DFT results

ferroelectric orthorhombic HfO2, Ta(Hf)-Mg(Hf) pair by PBE0 (remark: some electrons of Mg_Hf–Ta_Hf(-5) may be the host's own; Mg_Hf–Ta_Hf(-5) may not be converged; some electrons of Ta_Hf(-3) may be the host's own) => association energy ((Mg(Hf)-Ta(Hf))^{5-} from Mg(Hf)^{2-} + Ta(Hf)^{3-}, positive = bound) -0.64 eV
m-ZrO2, Sr(Zr)-Ge(Zr) pair by HSE06 hybrid DFT (remark: the host may rearrange around Ge_Zr–Sr_Zr(+1); a lower state of Ge_Zr–Sr_Zr(+1) may be missing; the host may rearrange around Sr_Zr(+2)) => association energy (Fermi level at the host's own trapped hole's level, positive = bound) 0.77 eV